Simulation summary

## lead cadmium telluride PbCdTe2 (#166)
DFT (PBEsol) results
remark: doubtful
D(E) averaged from about 0.2 eV below to about 0.2 eV above EF: 0.126 states/eV per atom

## Al6P5As (Pmm2)
HSE06@PBE results
theoretical minimum direct band gap: 2.141 eV